When H₂B₂P₂O₇ in C2, monoclinic (gap: G0W0) is calculated with the Bethe-Salpeter equation (on r2SCAN's bands), the binding energy of the lowest singlet exciton by the Bethe-Salpeter equation is 1.557 eV, the separation of the lowest singlet from the first that isn't dark is 0.000 meV and the height of the lowest singlet exciton above the lowest triplet is 302.4 meV.
We ran the Bethe-Salpeter equation (on r2SCAN's bands) on CsInBr3 in Fm-3m (gap: G0W0) and found that its binding energy of the lowest singlet exciton by the Bethe-Salpeter equation is 0.258 eV, its separation of the first bright exciton from the lowest singlet is 17 meV, its total oscillator strength of the first bright exciton is 4.77 per nm³, its best-polarised oscillator strength of the first bright exciton is 4.8 per nm³ and its height of the lowest singlet exciton above the lowest triplet is 69.5 meV.
We ran the Bethe-Salpeter equation (on r2SCAN's bands) on CsYSe₂ in R-3m, rhombohedral and found that its binding energy of the lowest singlet exciton by the Bethe-Salpeter equation is 0.359 eV, its height of the first bright exciton above the lowest singlet is 0.000 meV, its separation of the lowest singlet from the first that isn't dark is 0.000 meV, its total oscillator strength of the first bright exciton is 0.43 per nm³, its best-polarised oscillator strength of the first bright exciton is 0.6 per nm³ and its height of the lowest singlet exciton above the lowest triplet is 93.7 meV.
We ran the Bethe-Salpeter equation (on r2SCAN's bands) on K₂SnSe₃ in P2₁/c, monoclinic and found that its binding energy of the lowest singlet exciton by the Bethe-Salpeter equation is 0.466 eV, its height of the first bright exciton above the lowest singlet is 0.000 meV, its separation of the lowest singlet from the first that isn't dark is 0.000 meV and its height of the lowest singlet exciton above the lowest triplet is 284.4 meV.